Calculated properties

formula	symmetry	theory	shear modulus [GPa]	Young's modulus [GPa]
Mg2Sc2Zr6C3N7	Cmmm	r²SCAN	173	413
Cu2NiAl	P4mm	r²SCAN	54	147
HoAsO4	I41/amd	r2SCAN+rVV10	65	170
ScTa3O9	Pmc21	r²SCAN	82	202
CuInTiS4	Imma	r²SCAN	36	95
ThTeSe	P-62m	r2SCAN+rVV10	39	101
CaFe2Al3	P6/mmm	r²SCAN	64	154
Mo6Ni16Si7	Fm-3m	r²SCAN	104	273
Ni3Pd2Ag	P-1	r²SCAN	36	100
CaTbFe2Si4	Pm	PBEsol	67	170
CaRh2B2	Fddd	r²SCAN	58	155
MgAl2S4	P-3m1	r2SCAN+rVV10	25	62